Calculated properties

* cubic Mo3Al (space group Pm-3n, cubic), random distribution of Al on the Mo sublattice, Mo-site fraction 4%, overall site fraction 3.1/100, no phonons, direction-averaged: PBEsol + Kubo-Greenwood (remark: not checked against measurements) residual resistivity ρ0 105 μΩ-cm, ρ_res/c (c = defect concentration) 34 μΩ cm per % of sites
* hydrogen-terminated Si(001)-2×1 surface, in-plane strain −1.5% (positive = tensile), reaction H* + H* → H2(g) (recombinative desorption) with one atom from each of two neighbouring top atoms that aren't dimerised (SiH-H and SiH-H), surface supercell of 2.29 nm²: ωB97M-V//r²SCAN+rVV10 with a CCSD(T) cluster correction (remark: not checked against measurements) energy change of reaction, final state = separated products 0.24 eV, reaction energy ΔE before by-product desorption, products adsorbed 0.19 eV, desorption energy of the volatile product 0.05 eV
* the reaction Ni(cyclo[CCHCHCHCH])(Cp)* → Ni(Cp)* + cyclo[CCHCHCHCH]* on Ni(111): r²SCAN+rVV10//rev-vdW-DF2 (remark: this method puts whole depositions too far uphill) energy of reaction with all species adsorbed separately 0.87 eV
* fluorine substituting for oxygen in amorphous indium gallium zinc oxide (In:Ga:Zn = 1:3:2), charge -1, as a fluoride ion, with two electrons trapped near it, with F bonded to Ga at 1.84 Å, Zn at 2.05 Å: r²SCAN (remark: a learned potential made the glass; the ion has left its site, so it's more like an interstitial near a neutral vacancy) highest harmonic vibrational frequency of the defect atoms (host fixed) 487 cm^-1, net Bader charge of that fluorine atom -0.80 e
* Ir(111) slab with a p(2×2) array of O adatoms in threefold fcc positions (¼ monolayer), surface Ir atom (bonded to H and 9 Ir; 1.2 Å below the adsorbate-free surface's top heavy atom; one of 3 alike) beside intact adsorbed GaEt3, coverage 0.98 × 10¹⁴ cm⁻²: r²SCAN+rVV10 (remark: at best metastable, as a reacted form is lower) iridium–hydrogen bond length 2.00 Å, length of the shortest iridium–iridium bond 2.70 Å, longest Ir–Ir bond length 2.72 Å
* transfer of CH3C(CH2)(CH3)N from adsorbed Mo(CH3C(CH2)(CH3)N) onto the Si-terminated Mo3Si(110) surface leaving Mo as an adatom: rev-vdW-DF2 (remark: this method missed its lab check; the saddle has no imaginary mode on a rigid slab; an earlier saddle may be higher) reaction barrier measured from the adsorbed reactant 0.80 eV
* gas-phase reaction NbBr5 + H2O → NbBr4(OH) + HBr: transition-state theory on r²SCAN-D4//PBE0-D3(BJ) (remark: not checked against measurements; the barrier from the reactants' complex may be much higher) log10 of the reaction frequency per molecule (s⁻¹) in 100 Pa of co-reactant at 200 °C 1.5, log10 of the reaction frequency per molecule (s⁻¹) in 100 Pa of co-reactant at 300 °C 1.7, log10 of the reaction frequency per molecule (s⁻¹) in 100 Pa of co-reactant at 400 °C 1.8
* a-HfO2 with a surface OH coverage of 6.7 per nm², reaction C4H12NSi* + H2 → C4H13NSi + H* at a full inhibitor layer of bis(dimethylamino)dimethylsilane (bound by SiMe2(NMe2)2 + H* → SiC4H12N* + C2H7N; 1.7 per nm²), 10 Pa gas pressure, 1.19 nm² cell: transition-state theory on r²SCAN+rVV10 (remark: this method missed its lab check on layers' densities and losses; from a constrained structure, not a true saddle; one patch of a glass that a learned potential made; with estimated vibrations) log₁₀ of the Arrhenius prefactor for the surface reaction starting from the adsorbed state, in s⁻¹, at 250 °C 8.8, log10(k/s⁻¹) from the adsorbed state at 250 °C -16.6
* amorphous SiO2 with 4.1 OH per nm², etch step (*O)2SiF2 + HF(g) + HF(g) → (*O)SiF3 + *OH + HF(g) (HF breaking the Si-O back bond, with a second HF as the proton's relay; once the site has reacted with 1 HF), at a site where one Si atom starts bonded to F at 1.57, F at 1.58, O at 1.59, O at 1.61 Å, 1.45 nm² cell: r²SCAN+rVV10 (remark: this method missed its lab check on barriers; one patch of a glass that a learned potential made; one site of one small amorphous model; the surface is metastable, as it has a lower form) E(TS) − E(adsorbed state) 1.18 eV, saddle-point energy relative to the separated reactants -0.12 eV, reverse activation barrier relative to the adsorbed products 1.15 eV
* gaseous SnMe3(OSiMe3), name: trimethyl(trimethylsiloxo)tin: ωB97M-V without VV10//ωB97X-D3(BJ) (remark: not checked against measurements) mean electronic polarisability at zero frequency 20.9 Å3
* adsorbed atomic H on clean monoclinic ZrO2(-111), coverage of 0.75 × 10¹⁴ cm⁻²: rev-vdW-DF2//r²SCAN+rVV10 (remark: not checked against measurements; a self-trapped state could be lower; the gap nearly closes, so it's sensitive to the cell and method) adsorbate binding energy Eb (more negative = stronger binding) -1.54 eV, Ead referenced to 0.5 H2 0.89 eV
* amorphous Al2O3 with 7.2 F atoms/nm², O atom (bonded to H and C, and to Al of the surface) of intact adsorbed MeOH, coverage 0.90 × 10¹⁴ cm⁻²: r²SCAN on r²SCAN+rVV10 geometries (remark: one small patch, and a learned potential made the glass; the surface is metastable, as it has a lower form) Bader atomic charge q(O) in the electronic ground state -1.26 e, atoms-in-molecules (AIM) charge on O with the core vacancy present and its charge counted -0.91 e, screening electrons gained by the adsorbate with the core hole (Bader count, which overstates charge transfer) 0.10